With MACE-MPA-0 (machine-learned potential), we obtain for a (100)-oriented β-gallium oxide surface (space group C2/m) (11.9 Å film) a surface energy γ of 0.44 J/m².

With PBE, we obtain for a (112̄0)-oriented rhombohedral NbTaC₂ surface (space group R3̄m) (6.3 Å film) (remark: doubtful: it includes the strain energy of another functional's geometry) a surface energy γ of 3.25 J/m².

With CHGNet 0.3.0 (machine-learned potential), we obtain for a (001)-oriented C54 titanium disilicide surface (space group Fddd) (10.6 Å film) a surface energy γ of 0.97 J/m².

With r2SCAN, we obtain for a (112̄0)-oriented wurtzite silver bromide surface (8.7 Å film) (remark: doubtful: it includes the strain energy of another functional's geometry) a surface energy γ of 0.11 J/m².

With LDA, we obtain for a (110)-oriented zinc blende cadmium telluride surface (11.7 Å film) (remark: doubtful: it includes the strain energy of another functional's geometry) a surface energy γ of 0.34 J/m².

With PBE, we obtain for a (112̄0)-oriented trigonal AlInN₂ surface (space group P3m1) (9.8 Å film) (remark: doubtful: it includes the strain energy of another functional's geometry) a surface energy γ of 1.29 J/m².

Calculations on a (100)-oriented monoclinic Sn₂Pb₂Ga surface (space group P2/c) (12.2 Å film) with PET-OMat-S (machine-learned potential) yield a surface energy γ of 0.31 J/m².

With PBE, we obtain for a (001)-oriented orthorhombic BiZn surface (space group Pbca) (4.2 Å film) a surface energy γ of 0.22 J/m².